| formula | symmetry | case | functional | remark | result |
|---|---|---|---|---|---|
| Si0.5Ge0.5(100)-(2×1), with one H on each dimer atom | - | reaction Ge-H* + BuSH → Ge-SBu* + H2 (BuSH = butanethiol), 1.22 nm² cell, gas at 10 Pa | transition-state theory on rev-vdW-DF2//r2SCAN+rVV10 | this method missed its lab check on sticking probabilities; one random arrangement of the alloy; with estimated vibrations | log10 of the forward rate constant from the adsorbed state (s⁻¹) at 250 °C -2.2 |
| polar o-phase (Pca21) Hf0.5Zr0.5O2 (010) film with 6 layers of metal ions and vacuum on both sides | - | polar axis [001], Hf planes alternating with Zr planes, O → 2 F substitution at a coverage of 2 per 27 Å² on each surface | PBEsol on r2SCAN+rVV10 geometries | not checked against measurements; it may have no barrier to the lower form; only metastable | surface energy γ (mean of both faces, relative to the crystal and free HF and H2O at 0 K) -1.0 J/m2; energy above the monoclinic bulk (space group P21/c), with HF and H2O referenced to the free molecules at 0 K -217.0 meV per cation; substitution energy per O replaced with 2 F, relative to the clean slab, with HF as reactant and H2O as by-product (negative if exothermic) -2.313 eV; absolute value of the vacuum-level discontinuity across the film 0.01 eV |
| bare RuAl(110) | - | F atom (bonded to Mo, and to Al of the surface; F-Mo 2.26 Å, F-surface Al 1.81 Å; one of 2 alike) of intact adsorbed MoF6, coverage 1.00 per nm² | r2SCAN on r2SCAN+rVV10 geometries | partly dissociated, with a bond stretched by over 18%; at best metastable, as a reacted form is lower | atoms-in-molecules (AIM) charge on F in the ground state -0.82 e; final-state partial charge on F from Bader analysis, including the charge of the core hole -0.10 e; adsorbate Bader electron gain in the core-hole state (overstates charge transfer) 0.48 |
| a-InGaZnO4 (cooling rate 270 K/ps) | - | O atom (bonded to 1 In and 2 Ga at 1.87 to 2.13 Å), defect-free, melt-quenched sample 1 | HSE06 on r2SCAN geometries | such values missed their lab check; a learned potential made the glass | ¹⁷O NMR quadrupolar coupling parameter C_Q 6.28 MHz |
| the gas-phase dissociative electron attachment e⁻ + Be(OH)2 → Be(OH) + OH⁻ | - | - | B2GP-PLYP-D3(BJ)//ωB97X-D3(BJ) | not checked against measurements | minimum energy thermochemically required for the reaction at 0 K 4.11 eV |
| gaseous SiH2(OSiMe3)⁻ | - | singlet, anion of: dihydrido(trimethylsiloxo)silicon | ωB97X-D3(BJ) | - | ZPE correction 3.539 eV |
| Ruddlesden-Popper Sr3Ti2O7 with 1 Sr replaced by Ca per 2 formula units | - | stress-free, space group P1, the ideal Ruddlesden-Popper cell's axes a ≤ b | DFT-LDA | not checked against measurements; includes local shifts around the defects | polar displacement parallel to a averaged over titanium sites 0.005 Å; average polar shift of Ti in the b direction 0.025 Å; average polar displacement of Ti along c 0.003 Å |
| pristine Ir(111) | - | C atom (in C2H5; bonded to 2 H and C, and to Ir of the surface) of reacted ZnEt2 (split into C2H5Zn (on Ir) and C2H5 (on Ir)), surface concentration Γ = 0.98 nm⁻² | r2SCAN on r2SCAN+rVV10 geometries | other products may be lower | atoms-in-molecules (AIM) charge on C in the ground state -0.12 e; final-state partial charge on C from Bader analysis, including the charge of the core hole -1.05 e; adsorbate Bader electron gain in the core-hole state (overstates charge transfer) 0.75 |
| the gas-phase reaction ZrCp(OMe)3 → ZrCp(OMe)2 + OMe | - | - | ωB97M-V//PBE0-D3(BJ) | not checked against measurements | bond dissociation enthalpy (BDE) at 298 K 439.5 kJ mol⁻¹; reaction Gibbs free energy at 298 K and 1 bar 386 kJ mol⁻¹; reaction Gibbs free energy at 500 K and 1 bar 347 kJ mol⁻¹; reaction Gibbs free energy at 700 K and 1 bar 308 kJ mol⁻¹ |
| gas-phase dissociative electron attachment e⁻ + n-C4H10 → C2H5⁻ + C2H5 | - | parent molecule: butane | r2SCAN-D4//ωB97X-D3(BJ) | not checked against measurements | minimum energy thermochemically required for the reaction at 0 K 3.72 eV |
| gas-phase protolysis NiCp2 + CH3OH → Ni(CH3O)Cp + CpH | - | - | PBE0-D3(BJ)//ωB97X-D3(BJ) | the same calculation in ωB97M-V missed its lab check on transition metals' reaction enthalpies | H(products) − H(reactants) at 298 K 95.2 kJ mol⁻¹ |
| low-k organosilicate glass (SiCOH) with a 1:1 CH3:Si ratio (Si22C22O33H66 supercell) | - | reaction Si-CH3 + HF → Si-F + CH4 of one molecule with one Si-CH3 bond, scission of a representative 1.84 Å bond, with 3 O and 1 C around the attacked silicon and 3 H and 1 Si around the leaving carbon, whose other bonds lie 110°, 111° and 112° from it | r2SCAN on r2SCAN+rVV10 geometries | not checked against measurements; the glass is a bond-switching model | energy of the pre-reaction complex relative to the gas-phase molecule and the bare glass -0.39 eV |
| amorphous In-Ga-Zn oxide (In:Ga:Zn = 1:1:4) | - | O atom (bonded to 1 Ga and 2 Zn; 3.29 Å from the defect) at an O vacancy holding one H (charge +1; as H on metal; the missing O was bonded to 4 Zn; nearest metals Zn at 1.9 Å, Zn at 2.1 Å, Zn at 2.4 Å, Zn at 2.8 Å and Zn at 2.9 Å) | LAK on r2SCAN geometries | such values missed their lab check; a learned potential made the glass | ¹⁷O NMR quadrupolar coupling parameter C_Q -3.59 MHz |
| hydroxylated monoclinic HfO2(-111), with 2.3 terminal OH and 2.3 bridging OH per nm² | - | surface Hf atom (bonded to 6 O, and to As of the adsorbate; 1.9 Å below the adsorbate-free surface's top heavy atom) beside intact adsorbed AsH3, coverage 0.76 per nm² | r2SCAN ΔSCF on r2SCAN+rVV10 geometries | its lab check passed, but had no case like this; its calibration, in a metal, may not carry over; less sure for a transition metal in a compound | E_B(Hf 4f7/2) (adsorbate-free surface E_vac = 0, calibrated to one experimental line) 21.43 eV |
| CH2CNC on Ru(0001) with 9.8 preadsorbed O atoms per nm² | - | 1.02 nm² surface supercell | RPBE//rev-vdW-DF2 | the same calculation in rev-vdW-DF2 missed its lab check on clean surfaces | E_f [CH4(g)/NH3(g)/H2(g) reference] 6.92 eV; adsorption energy penalty vs. the clean surface (positive = weaker binding) 1.74 eV |
| Sr-doped t-HfO2 (P42/nmc, 6.25% cation substitution, 3.12% of O sites vacant for charge compensation, dopants filling successive cation planes normal to the polar-phase c axis) | - | Hf30Sr2O62 cell at its equilibrium lattice parameters | r2SCAN+rVV10 | this method missed its lab check; the tetragonal cell is distorted, and is tetragonal only on average | mean static relative permittivity at constant strain 29.1; lowest eigenvalue of the clamped static dielectric tensor 25.4; middle eigenvalue of the static dielectric tensor at fixed strain 28.6; largest principal static relative permittivity ε^S 33.2 |
| bare Re(0001) surface | - | etch step XeF2(g) → F (on 1 Re) + XeF (on 3 Re) (XeF2 breaking its Xe-F bond), surface unit cell of 1.05 nm² | RPBE//r2SCAN+rVV10 | not checked against measurements | reaction energy from the separated reactants to the product -1.84 eV |
| clean β-Si3N4(0001) surface | - | band of the scissor of CH2 bonded to C and N (mixed with the umbrella of CH3 bonded to N; the lower in wavenumber of 2 such; one mode per cell) at the reacting site after the step Hf(NEtMe)4 → Hf(NEtMe)3* + NEtMe*, 1.5 nm² supercell | DFT (PBEsol) | not checked against measurements; the product may have lower forms; rough, from few k-points | IR intensity per cell summed over both in-plane directions 0.7 km/mol |
| the aqueous cleavage of the Si-O bond of Si(OH)3-OAl(OH)3⁻ (a cluster model of a silicate of Al) by water (helped by H3PO4) | - | 3 further explicit waters, etchant at 1 mol/L, associative path | LC-ωPBE-D3(BJ)/SMD//B3LYP-D4 | this method missed its lab check; in ωB97M-V/SMD it lies below a neighboring minimum, so is no barrier from that side; includes the metal's uptake of water; the metal may hold too few waters; forms with a further bridge, which can be much lower, were left out | Gibbs energy ΔG of transition state 2 (transfer of hydrogen) relative to the infinitely separated reactants at 25 °C 49.7 kJ mol⁻¹ |
| wurtzite-structure GaN with 41.7% of its cation sites occupied by Sc | - | (0001) layer biaxially strained by -2%, one quasi-random Ga28Sc20N48 structure, one polar domain | DFT (PBEsol) | the same calculation in r2SCAN+rVV10 missed its lab check | d33,eff of a clamped film along the film normal 4.88 pm/V |
| wurtzite GaN | P63mc | Si incorporated on the Ga sublattice (SiGa), charge +1, atom: N with 1 Si at 1.78 Å and 3 Ga at 2.01 to 2.02 Å, 1.8 Å from the defect | PBEsol ΔSCF on r2SCAN geometries | such values missed their lab check | binding-energy shift of the N 1s photoemission peak from its position in the defect-free material 0.83 eV |
| zinc-blende GaAs | F-43m | Zn on Ga's site, charge -1, no free-carrier scattering, 1e20 defects/cm³, 300 K, relaxation-time approximation | r2SCAN + T-matrix and Boltzmann transport | this method missed its lab check on dopants that give free carriers; the defect's scattering is probably a little low; the change in the bonds probably reaches beyond the atoms calculated | 50% accumulation frequency of the lattice thermal conductivity 1.7 THz; Λ_ph at 50% cumulative κ_ph 200 nm |
| fluorinated monoclinic ZrO2(-111), with 18.0 F per nm² | - | recoil ejection of O from the surface, kick along the outward normal to the O atom, which has 3 O-Zr bonds to the surface and lies 1.89 Å below the highest atom, 1.33 nm² cell at 0 K | r2SCAN meta-GGA | - | mean length of its O-Zr bonds to the surface (before the kick) 2.06 Å; atoms-in-molecules (AIM) charge on the kicked O before the impulse -1.26 e; average QTAIM charge of the Zr atoms directly bonded to it before the impulse 2.75 e |
| gaseous InOI | - | name: iodooxoindium | B2GP-PLYP-D3(BJ)//ωB97X-D3(BJ) | not checked against measurements; probably a little low, as the bonds to iodine come out too short | electron affinity at the fixed neutral geometry 1.00 eV; vertical detachment energy of the anion 3.08 eV |
| wurtzite GaN alloyed with Be at 4.17% of the metal sites and O at 4.17% of the non-metal sites | - | fully relaxed, single Ga46Be2N46O2 SQS, single domain | DFT-LDA | the same calculation in r2SCAN+rVV10 missed its lab check | d33 2.7 pm/V; d31 -1.3 pm/V; d15 -2.5 pm/V; film piezoelectric modulus d33,f under substrate clamping, along c 2.10 pm/V |
| SiC | P63mc | single Shockley stacking fault (4,2) on (0001), 6H polytype, Zhdanov numbers counted towards the Si face, with 2×10²⁰ free electrons per cm³ | r2SCAN meta-GGA | - | expansion normal to the fault plane -0.001 Å |
| gaseous IrOF2 | - | name: difluorooxoiridium | PBE0-D3(BJ)//ωB97X-D3(BJ) | not checked against measurements | vertical IP 10.78 eV; AIE 10.49 eV; electron affinity at the fixed neutral geometry 2.02 eV; adiabatic electron affinity 2.86 eV; vertical detachment energy of the anion 3.45 eV |
| aqueous cleavage of the Si-O bond of Si(OH)-O at a corner of the cage Si4O6, whose other corners bear H (a cluster model of SiO2) by OH⁻ | - | 3 added explicit waters, c(etchant) = 1 mol/L, along the associative path | ωB97M-V/C-PCM//B3LYP-D4 | this method missed its lab check | G_rel of the reactant complex (RC) at 25 °C, with the infinitely separated reactants set to zero -37.7 kJ mol⁻¹; ΔG_TS1 vs. isolated reactants (Si–O bond making plus 2 H transfers, T = 25 °C) 24.7 kJ mol⁻¹; G(adduct intermediate) − G(separated reactants) at 25 °C -28.2 kJ mol⁻¹; free energy of the second transition state (Si–O bond breaking) relative to the isolated reactants at 25 °C -21.1 kJ mol⁻¹; ΔG of the product complex vs. separated reactants (25 °C) -98.4 kJ mol⁻¹ |
| wurtzite-structure AlN with 16.7% of its cation sites occupied by In | - | (0001)-oriented film at 0% biaxial strain, single Al40In8N48 special quasirandom structure, lowest unconstrained polarization-switching path found for 48 formula units | HSE06 on r2SCAN+rVV10 geometries | - | computed band gap (at the transition state) 3.7 eV |
| ligand-exchange intermediate for ScBr3(g) + Al(CH3)2Cl(g) → ScBr2Cl(g) + Al(CH3)2Br(g) | - | singlet state, old and new bonds both present | ωB97X-D3(BJ) | - | ΔS(298 K, 1 bar) relative to separated reactants -172.6 J/(mol K); total Hirshfeld charge of the reactant 1 fragment -0.04 e |
| NiSi | Pnma | free-standing 1.17 nm thick (010) film, 7 atomic layers, with 3.5 O atoms/nm² adsorbed in an ordered layer on the top face | r2SCAN meta-GGA | - | optimized spacing between layers 1 and 2, counted from the top surface 1.584 Å; optimized spacing between layers 2 and 3, counted from the top surface 1.654 Å; optimized spacing between layers 3 and 4, counted from the top surface 1.650 Å |
| Ti on W's site beside an adatom of H in free-standing monolayer 2H-WSe2 | - | - | dielectric-dependent range-separated hybrid r2SCAN | the same atoms are lower as another defect; such values missed their lab check | (0/1-) level relative to the valence band maximum 0.96 eV; (0/1-) level's depth below the conduction band minimum 1.61 eV; Fermi-level position of the 0/-1 charge-state transition, with the vacuum level as zero -4.80 eV |